Computed values

The reaction Ru(dmbd)(CO)2* + H2 → Ru(dmbd)(CO)(H2)* + CO on OH-terminated amorphous HfO<sub>2</sub> (6.7 groups/nm²) bearing Ru(dmbd)(CO)<sub>2</sub>* formed from Ru(dmbd)(CO)<sub>3</sub> by CO elimination (in-plane cell area 1.19 nm²) was studied in HSE06-D3(BJ)//r²SCAN+rVV10 (remark: not checked against measurements; one patch of a glass that a learned potential made; the ligand could probably leave far faster unaided; the precursor's own reaction is doubtful), where its activation barrier (from the adsorbed state) equals 1.77 eV and its transition-state energy (relative to the separated reactants) equals 1.64 eV.